First-principles data

ordered Cd0.5Zn0.5Te (R-3m) by SevenNet-l3i5 (machine-learned potential) → formation energy -0.22 eV/atom
Cu1 Mg4 Se5 (I4/mmm) by PBE → formation energy -1.00 eV/atom